Calculated properties

Pb(SCN)Cl [P-1], gap: HSE06, wavelength: 589, thickness: 500
functional: an independent-particle absorption spectrum with spin-orbit coupling (PBE, with HSE06's shift)
computed absorption onset offset E_onset − Eg including SOC: 0.07 eV
polarization anisotropy of the absorption onset with spin-orbit coupling: 0.14 eV
α at 589 nm with spin–orbit interaction: 0.00 per μm
solar cell efficiency limit η_max at 500 nm absorber thickness including spin-orbit interaction: 2.3 %
refractive index n at 589 nm (with SOC): 2.44
birefringence Δn at 589 nm including spin-orbit coupling: 0.748

SnClF [Pnma], gap: HSE06, wavelength: 532, thickness: 500
functional: an independent-particle absorption spectrum with spin-orbit coupling (PBE, with HSE06's shift)
computed absorption onset offset E_onset − Eg including SOC: 0.31 eV
polarization anisotropy of the absorption onset with spin-orbit coupling: 0.02 eV
α at 532 nm with spin–orbit interaction: 0.00 per μm
solar cell efficiency limit η_max at 500 nm absorber thickness including spin-orbit interaction: 0.0 %
refractive index n at 532 nm (with SOC): 2.13
birefringence Δn at 532 nm including spin-orbit coupling: 0.121